r2SCAN meta-GGA run on hexagonal La2O3, vanadium-on-La substitution, net magnetization 3 μB (q = -1), 4 μB (q = -2), metastable geometry for q = -1 (remark: it has rearranged away from the named sites; such energies were too low in their lab check) finished: vertical defect-to-conduction-band transition energy, initial charge -2 = 1.41 eV
r2SCAN meta-GGA run on β-Ga2O3, vanadium-on-Ga substitution, at the Ga site with 6 O neighbors (average distance 2.00 Å), spin moment 0 μB in the +2 charge state and 1 μB in the +1 charge state, with the +2 charge state in a metastable structure (remark: the host also self-traps holes; such energies were too low in their lab check) finished: vertical optical ionization energy, hole to the valence band, initial charge state +2 = 1.70 eV